We ran DFT-r2SCAN on the (101) surface of FeAu4 (I4/mmm) (8.4 Å film) and found that its vacuum work function is 4.97 eV.